Calculated properties

Compound; Space group; Case; Theory; Remark; Formation energy [eV per atom]
C1 Ge2 Sn3; I-4m2; -; r2SCAN; -; 0.46
InAlS2; Pnma; -; PET-OMat-S (machine-learned potential); -; -0.76
Li7 Zn1; Fm-3m; -; MS0; -; -0.03
C2 V2 Zr1; R-3m; -; RPA@r²SCAN; -; -0.58
Fe6AlGe; P4/mmm; -; PBEsol; -; -0.16
LuPd2Ga2; I4/mmm; -; WC; doubtful: it includes the strain energy of another functional's geometry; -0.71
Pb4CdS3Se2; I4mm; -; r2SCAN; -; -0.67
Rh2PdSn; I4/mmm; -; RPA@r²SCAN; -; -0.33
Lu2Sc2S4Br3Cl; Fmm2; -; SCAN+rVV10; doubtful: the cell isn't fully relaxed; -2.30
Ba1 Ge1 Sr1 Zn1; Amm2; -; PET-OMat-S (machine-learned potential); -; -0.38
Br4 Cl2 In1 Li2 Rb1; P-1; -; PBEsol; -; -1.53
Eu1 Rh1 Si1; P4/nmm; -; PBEsol; -; -0.93
Au1 Ba1 Mg2; R3m; -; MACE-MPA-0 (machine-learned potential); -; -0.39
BaSr2Hf3O9; P4/mmm; -; MACE-MPA-0+D3(BJ) (machine-learned potential); -; -3.62
ordered Sn0.5Ge0.5Se2; Cmmm; -; r2SCAN; -; -0.06
Ba1 Cd2 Cs2 O4; C2/m; -; HSE06; -; -1.41
Ba3 Cu2 O5; Immm; -; PBEsol+D3(BJ); doubtful: it includes the strain energy of another functional's geometry; -1.98
Ba1 O8 Ti1 V2; P-3m1; -; MS0; doubtful: it includes the strain energy of another functional's geometry; -2.93
AsBi3P2; Cm; -; vdW-DF3-opt2; -; 0.11
CsKCd2P2; P-3m1; -; PET-OMat-S (machine-learned potential); -; -0.34
zinc gallate; Imma; -; MACE-MPA-0 (machine-learned potential); -; -1.87
CTiV; P3m1; 3 + 3 superlattice; HSE06; doubtful: it includes the strain energy of another functional's geometry; -0.65
Li1 Na2 S4 Ta1; P-42m; -; HSE06; -; -1.27
Cs2 F5 Fe1; P4/mmm; -; HSE06; -; -2.85
Pt3 W1 Zn2; P4/mmm; -; r2SCAN; -; -0.48
Mo1 Si2 V3; Cmmm; -; RPA@r²SCAN; -; -0.30
calcium trisulfide; Aea2; -; PET-OMat-S+D3(BJ) (machine-learned potential); -; -1.16
ordered CdSe0.8Te0.2; C2/m; -; r2SCAN; -; -0.60
K2Mg3GeP4; C222; -; optB88-vdW; doubtful: it includes the strain energy of another functional's geometry; -0.60
Ru1 Ta5; C2/m; -; BEEF-vdW; -; -0.20
LiBaOH; P4/nmm; -; r2SCAN; -; -1.66
P3 Se1 Y4; I4/mmm; -; LAK; -; -1.89